DFT results

phenacite (Be2SiO4), (21-31) surface by r²SCAN → ionization energy 7.73 eV
orthorhombic Ga2TeSe2 in Pmmn, no. 59, (001) surface by r2SCAN+rVV10 → ionization energy 4.28 eV
monoclinic LiCdTiNbO6 in Pc, no. 7, (010) surface by r²SCAN → ionization energy 6.79 eV
orthorhombic Cs3AlBi2 in Immm, no. 71, (110) surface by r2SCAN+rVV10 → ionization energy 2.34 eV